Calculated properties

At the revPBE0 level, germanium incorporated on the gallium sublattice in KGaPo2 (I4/mcm, tetragonal) (1 out of 8) shows a max. atomic spin moment ms of 0.077 μB.
At the PBEsol level, Ca2PbBr6 (P-31m, trigonal) (remark: without LO-TO splitting) shows a highest phonon wavenumber at q = 0 (without LO–TO splitting) of 203 1/cm.
At the HSE06 level, Cr2In4Se7S (Cm, monoclinic) (remark: doubtful: it includes the strain energy of another functional's geometry) shows a ΔE_mix vs. Imma CrIn2Se4 and Imma CrIn2S4 of 5.683 meV atom⁻¹.
According to HSE06, a (010)-oriented In4GaPAs4 surface (Cm, monoclinic) (6.3 Å thick) has a surface energy σ of 0.61 J/m².
According to rVV10, Zr3C2Si (P63/mmc, hexagonal) has an electronic DOS in a window of about ±0.4 eV centered on the Fermi energy of 0.295 states/eV per atom.
At the PBEsol level, a (010)-oriented SmSeO3Cl surface (Pnma, orthorhombic) (7.1 Å thick) shows an average nearest-neighbor distance ⟨dNN⟩ of 1.978 Å, a geometric slab thickness excluding atomic radii of 6.081 Å and a minimum atomic pair distance r_min of 1.699 Å.
At the PBEsol level, the (100) surface of PdF4 (Fdd2) (6.9 Å film) shows a work function of 8.67 eV.
At the PBEsol level, a (100)-oriented WRh2Co surface (Ama2, orthorhombic) (8.5 Å thick) shows an average nearest-neighbor distance ⟨dNN⟩ of 2.509 Å, a geometric slab thickness excluding atomic radii of 6.453 Å and a minimum atomic pair distance r_min of 2.446 Å.
According to r²SCAN, Sr2Au3Ga6 (P-62m, hexagonal) has a unit cell dimension a of 7.873 Å, a unit-cell edge length c of 4.374 Å, a crystallographic density Dx of 8.378 g/cm³, an average nearest-neighbor distance ⟨dNN⟩ of 2.718 Å and a minimum atomic pair distance r_min of 2.566 Å.
At the r²SCAN level, fluorine incorporated on the carbon sublattice in Ta3Al2C (P4132, cubic) (1 out of 4) shows a theoretical E_LUMO − E_HOMO of 0.000 eV.
According to PBEsol, a neutral H interstitial in LaRhAl5 (P4/mmm) (28-atom cell) has an electronic DOS in a window of about ±0.4 eV centered on the Fermi energy of 0.316 states/eV per atom.
At the HSEsol level, Ba2Ag4BiAs3 (P-4m2, tetragonal) (remark: doubtful) shows an electronic DOS in a window of about ±0.4 eV centered on the Fermi energy of 0.229 states/eV per atom.